Q: What does MS-PBEl give for an arsenic substitutional on nitrogen (next to 1 Mo and 5 Ta) in tantalum molybdenum nitride Ta3MoN4 in P2/m (substitution level 1/16)?
A: The density of states within about 0.4 eV of the Fermi level is 0.331 states/eV per atom.

Task: estimate the LDA result for the zirconium nitride Zr6N5 in C2/m.
Answer: density of states within about 0.4 eV of the Fermi level 0.370 states/eV per atom